[RPBE] CuAl (#12), N interstitial complexed with a missing Cu atom (N_{i}–V_{Cu}), vacancy on the 2a Cu site, cell with β = 125° (remark: not checked against measurements; a lower pair with a displaced host atom isn't counted): formation energy relative to the most stable N site in the extreme Cu-rich limit, where a native defect has zero formation energy = 0.62 eV, formation energy relative to the most stable N site in the extreme Al-rich limit, where a native defect has zero formation energy = 0.62 eV, formation energy above that of the most favorable N site, for chemical potentials at the middle of their allowed range = 0.62 eV
[ωB97M-V/C-PCM//B3LYP-D4] Al–P bond oxidation in AlCl2(H2O)-PH2 (AlP cluster model) by aqueous Br2, 3 further explicit waters, etchant at 1 mol/L, multistep oxidation (remark: this method missed its lab check; rough, as its top isn't a saddle; the metal has fewer neighbors than in many solids, so may react far more easily than its film; the metal may hold too few waters; ωB97M-V's barriers on metals are below measured ones): activation free energy at 25 °C (largest rise from the reactants or any earlier minimum) = 5.1 kJ/mol, log10 of the reaction rate per bond in 1/s from the Eyring equation at 25 °C with 1 M etchant = 11.9
[DFT (r2SCAN)] NiSi (MnP-type), (101) twin boundary, Co on Si site, one solute atom per 1.01 nm² (remark: not checked against measurements; the fracture surfaces are metastable): Rice-Wang strengthening energy per solute atom (positive = strengthening, negative = embrittling), solute in its most stable site on either fracture surface = -0.63 eV, segregation-induced change in ideal work of fracture per unit area, solute at its most stable site on either fracture surface = -0.10 J m⁻², E_seg^FS (substitutional in bulk NiSi → lowest-energy site on either fracture surface, negative = bound) = -0.70 eV
[binary-encounter-Bethe (BEB) theory on Hartree-Fock orbitals with an ωB97M-V threshold] gaseous Nb(NMe2)3, name: tris(dimethylamido)niobium (remark: not checked against measurements): total cross section for ionization by electron impact at 8 eV = 0.417 Å²
[r²SCAN on HSE06 geometries] theta-Al2O3 (C2/m), Ga on Al's site next to a vacancy of Al, charge -2, spin 1/2, on the Al site with 4 O at a mean 1.77 Å and the Al site with 4 O at a mean 1.77 Å, about C1 symmetry, nucleus: Ga with 4 O at 1.82 to 1.88 Å, part of the defect, 6.04 Å from the atom with the most spin: CQ(⁶⁹Ga) = 20.1 MHz, net spin within the atom's Voronoi cell = 0.000 electrons
[rev-vdW-DF2 on r²SCAN+rVV10 geometries] a-MgAl2O4, one H2O molecule, at one cell's lowest site, centred 1.96 Å from the nearest atom of the undisturbed glass, closest contact H to O 1.49 Å (remark: not checked against measurements; a learned potential made the glass; for the intact gas, which may also react with the glass): solution energy E_sol (gas-phase reference, negative = bound) = -0.29 eV
[r²SCAN molecular dynamics] GaSb (F-43m), recoiling Sb atom, bonded to 4 Ga, 144-atom cell at 0 K, kicked about 3° off [110], 33° from pointing at a bonded neighbour, on a line that passes 0.2 Å from the Sb atom 4.3 Å ahead: largest single-atom E_kin excluding the struck atom, following a recoil of 6.91 eV = 2.2 eV, largest single-atom E_kin excluding the struck atom, following a recoil of 8.29 eV = 2.4 eV, largest single-atom E_kin excluding the struck atom, following a recoil of 9.95 eV = 2.9 eV, largest single-atom E_kin excluding the struck atom, following a recoil of 11.9 eV = 3.3 eV, largest single-atom E_kin excluding the struck atom, following a recoil of 14.3 eV = 3.9 eV, largest single-atom E_kin excluding the struck atom, following a recoil of 15.7 eV = 4.2 eV
[transition-state theory on RPBE//r²SCAN+rVV10] amorphous SiO2 surface with 1.4 free OH/nm², etch step (*O)3Si(OH) + HF(g) → (*O)3SiF + H2O(g) (HF replacing OH), at the Si that starts bonded to O at 1.62, O at 1.64, O at 1.64 and O at 1.66 Å, whose 1.62 Å bond breaks, 1.45 nm² cell (remark: r2SCAN+rVV10 missed its lab check on barriers; one patch of a glass that a learned potential made; one site of one small amorphous model; other bonds change too; the surface is metastable, as it has a lower form): log10(k/s⁻¹) for barrier crossing from the adsorbed state at 25 °C = -8.9
[DFT-PBEsol] zb-GaN:Li,Ti with Li on 2.08% and Ti on 4.17% of cation sites, stress-free, one quasi-random Ga45Ti2LiN48 cell (remark: not checked against measurements): a = 4.503 Å
[DFT (r2SCAN)] o-hafnium oxide (#29), La on the Hf site complexed with N on the O site (La_{Hf}–N_{O}), in its lowest form at each charge (remark: not checked against measurements): charge-state +2 relaxation volume, Fermi level pinned to the valence band edge = 15.9 Å³, Ω_rel for q = +2 with EF at the conduction-band minimum = 19.4 Å³, gradient of formation energy against tensile biaxial strain, (001) plane, charge +2, p-type limit (EF at VBM) = -213 meV/%, slope of defect formation energy vs. tensile strain, uniaxial stress along [100], charge +2, Fermi level at the valence band edge = -120 meV/%
[DFT (r2SCAN)] amorphous In-Ga oxide (In:Ga = 1:1), In atom (bonded to 6 O; to 5 O without the defect; 3.83 Å from the defect) at an O vacancy (charge +2; the missing O was bonded to 3 In; nearest metals In at 2.7 Å, In at 2.7 Å, Ga at 2.8 Å, In at 2.9 Å and In at 3.2 Å) (remark: not checked against measurements; a learned potential made the glass; without the cell's charged background, about 0.2 eV higher per unit of positive charge; with the core hole its sign may differ): initial-state In 1s binding energy relative to the average for indium in the defect-free film = -0.37 eV, initial-state In 1s core-level binding energy shift relative to the same atom in the defect-free structure = 0.04 eV
[PBEsol on r²SCAN geometries] titanium nitride (#225), Rh on the N site (Rh_{N}) (remark: not checked against measurements): solution energy of Rh relative to bulk Rh and N2 = 7.01 eV